Relaxed structures from a DFT study of the recoil ejection of Al from the surface of AlN(0001), with three F for every four top Al atoms

They can include metastable forms, forms that only their symmetry keeps from distorting, and reference structures, such as a clean host or a free molecule. Many lattices were held, and may come from another functional. Learned potentials proposed many of the starting structures, and made any amorphous part.

A slab (48 Al, 9 F, 9 H and 48 N atoms), relaxed in r2SCAN with the first 57 atoms held:
114
Lattice="10.7517 0 0 -5.3759 9.3113 0 0 0 24.8" pbc="T T F"
H 1.787 0.009 2
H -0.885 1.552 2
H 1.787 3.095 2
H 7.163 3.113 2
H 4.49 4.655 2
H 1.787 6.216 2
H 7.163 6.198 2
H -0.886 7.759 2
H 1.787 9.302 2
N 7.169 0.002 3.023
N 4.48 1.552 3.022
N 9.854 1.552 3.023
N 1.793 3.105 3.023
N 7.169 3.102 3.023
N -0.896 4.656 3.022
N 4.478 4.656 3.023
N -3.583 6.209 3.023
N 1.793 6.206 3.023
N -0.898 7.759 3.023
N 4.48 7.759 3.022
N -3.583 9.309 3.023
Al 3.621 0.064 3.586
Al 0.896 1.552 3.617
Al 6.199 1.552 3.586
Al 3.621 3.04 3.586
Al -1.755 3.167 3.586
Al 0.823 4.655 3.586
Al 6.272 4.656 3.617
Al -1.755 6.144 3.586
Al 3.621 6.271 3.586
Al 0.896 7.759 3.617
Al 6.199 7.759 3.586
Al 3.621 9.248 3.586
N 3.584 0 5.481
N 8.96 0 5.481
N 0.896 1.552 5.481
N 6.272 1.552 5.481
N -1.792 3.104 5.481
N 3.584 3.104 5.481
N 0.896 4.656 5.481
N 6.272 4.656 5.481
N -1.792 6.207 5.481
N 3.584 6.207 5.481
N -4.48 7.759 5.481
N 0.896 7.759 5.481
Al 1.792 0 6.069
Al 7.168 0 6.069
Al -0.896 1.552 6.069
Al 4.48 1.552 6.069
Al 1.792 3.104 6.069
Al 7.168 3.104 6.069
Al -0.896 4.656 6.069
Al 4.48 4.656 6.069
Al -3.584 6.207 6.069
Al 1.792 6.207 6.069
Al -0.896 7.759 6.069
Al 4.48 7.759 6.069
N 4.51 1.564 7.928
N 1.785 3.069 7.927
N -0.921 4.635 7.928
N 4.458 4.676 7.927
N -3.591 6.237 7.927
N -0.862 7.748 7.927
N 1.793 0.002 7.965
N -0.892 1.554 8.008
N 7.165 3.108 7.965
N 1.79 6.208 7.965
N 4.482 7.757 8.009
N 1.787 9.309 8.009
Al 3.618 0 8.476
Al 3.584 3.104 8.485
Al 0.879 4.627 8.475
Al 6.255 4.684 8.483
Al -1.792 6.208 8.485
Al 8.96 0 8.637
Al 0.909 1.54 8.632
Al 6.275 1.569 8.626
Al 8.944 3.109 8.625
Al 3.568 6.202 8.625
Al 0.9 7.742 8.632
Al -4.467 7.771 8.625
N 3.709 0 10.295
N 3.583 3.105 10.325
N 0.834 4.549 10.294
N 6.21 4.763 10.299
N -1.793 6.208 10.326
N 8.96 0 10.549
N 0.962 1.532 10.576
N 6.257 1.619 10.573
N 8.911 3.15 10.571
N 3.535 6.161 10.57
N 0.881 7.692 10.578
N -4.414 7.779 10.572
Al 4.398 1.582 10.998
Al 1.858 3.162 10.997
Al 4.495 4.57 11
Al -0.88 4.742 10.998
Al -3.517 6.151 10.999
Al -0.979 7.73 10.999
Al 7.144 0.001 11.142
Al -0.884 1.573 11.141
Al 7.053 3.308 11.118
Al 1.678 6.002 11.117
Al 4.493 7.738 11.137
Al -3.347 9.31 11.118
F 3.131 1.358 12.322
F 5.319 3.582 12.323
F 2.3 4.383 12.318
F 7.676 4.935 12.321
F -0.059 5.722 12.324
F -2.25 7.957 12.322
F 6.949 0.004 12.808
F -0.789 1.745 12.807
F 4.59 7.564 12.804
